Calculated properties

When Ga4SiGeS2 (I-4) is calculated with GAM (remark: doubtful), the directionally averaged hole effective mass (harmonic mean) is 0.219 m₀.
When trigonal Al$_6$As$_5$Sb (P3m1) is calculated with LAK, the directionally averaged hole effective mass (harmonic mean) is 0.301 m₀.
When BeCuAgSnTe4 (I-4) is calculated with HISS+SOC, the directionally averaged hole effective mass (harmonic mean) is 0.199 m₀ and the excess enthalpy over a mechanical mixture of I-4 BeCu$_2$SnTe$_4$ and I-4 BeAg$_2$SnTe$_4$ is 4.427 meV/atom.
We ran r2SCAN+D3(BJ)-ATM on monoclinic Na$_2$LaSbTe$_4$ (P2/m) and found that its directionally averaged hole effective mass (harmonic mean) is 0.352 m₀.
When tetragonal ordered Ga$_{0.8}$Al$_{0.2}$Sb (I-4) is calculated with DFT-r2SCAN, the directionally averaged hole effective mass (harmonic mean) is 0.093 m₀.
We ran DFT-PBEsol on KAlSe2O8 (C2/m) (remark: doubtful) and found that its directionally averaged hole effective mass (harmonic mean) is 2.355 m₀.
When tetragonal Sr$_2$Ca$_2$Sb$_2$S (I4/mmm) is calculated with GLLB-SC, the directionally averaged hole effective mass (harmonic mean) is 0.439 m₀.
When rhombohedral Ir$_4$SeS$_3$F$_4$ (R3m) is calculated with r2SCAN+D3(BJ), the directionally averaged hole effective mass (harmonic mean) is 1.010 m₀, the largest normal-mode wavenumber at the simulation cell's Brillouin-zone center is 462.3 cm^-1 and the excess enthalpy over a mechanical mixture of R3m IrSF and R3m IrSeF is 0.089 meV/atom.